DFT results

Within HSE06, F on O's site in monoclinic ZrO2 in P21/c (charge 0, spin 1/2, on the O site with 3 Zr at a mean 2.09 Å, about C1 symmetry, nucleus: Zr with 7 O at 2.03 to 2.29 Å, 3.95 Å from the atom with the most spin) (remark: not checked against measurements) is found to have a CQ(⁹¹Zr) of -27.6 MHz and a quadrupole asymmetry parameter of 0.37.
Within HSE06, the Sb_Hf defect in ordered Hf₀.₅Zr₀.₅O₂ in #7 (polar orthorhombic phase, Hf and Zr in alternate (001) planes, charge -2, spin 1/2, about C1 symmetry, nucleus: Zr with 7 O at 2.08 to 2.29 Å, 3.33 Å from the atom with the most spin) (remark: not checked against measurements; this charge is never the stable one; a lower, rearranged state exists) is found to have a CQ(⁹¹Zr) of 23.8 MHz and a quadrupole asymmetry parameter of 0.60.